Computed values

Q: What does HISS give for the (11-20) surface plane of Mg1 Pb1 S3 Sn1 (P3m1) (film 9.9 angstroms in thickness)?
A: The ionization potential is 4.69 eV.

Task: estimate the r2SCAN meta-GGA result for an Ag-for-Cu substitution (Ag_Cu) (site 3 of 5) in Cu5 Pt7 (P4mm) (with 5% silver) (remark: doubtful).
Answer: density of states within about 0.4 eV of the Fermi level 0.966 states/eV per atom

Task: estimate the PET-OMat-S (machine-learned potential) result for Fe5Pt2PdNi2 (P4/mmm).
Answer: volume 12.7 Å³ per atom

Task: estimate the DFT-LDA result for C1 Sn1 Ti3 (Cmcm).
Answer: density of states within about 0.4 eV of the Fermi level 0.693 states/eV per atom

Task: estimate the r²SCAN+rVV10 result for H1 I1 O1 Pb1 (C2/m).
Answer: lattice constant a 12.10 Å, lattice constant b 4.191 Å, lattice constant c 7.836 Å, density 6.797 g/cm³, mean distance to the nearest neighbour 1.838 Å and β of the conventional cell 120.3 °
In the lab, H1 I1 O1 Pb1 (orthorhombic) shows a density of 6.83 g/cm³ (293 K).

Q: What does BEEF-vdW give for the (100) surface plane of Cu1 Ge2 Ir1 La1 (I-4m2) (film 8.3 angstroms in thickness)?
A: The work function is 3.83 eV.

Q: What does rigid-ion Morse (force field) give for O4 Si1 Sn1 (P63) (remark: doubtful)?
A: The elastic Debye temperature is 359.5 K.

Q: What does v2-sregTM give for Ag substituting for Mn in B2 MnPd (Pm-3m) (12.5% Ag) (remark: not the ground state)?
A: The density of states within about 0.4 eV of the Fermi level is 0.470 states/eV per atom, the spin polarisation near the Fermi level is -35.24 %, the net spin moment of the cell is 31.27 μB and the largest spin moment on one atom is 4.020 μB.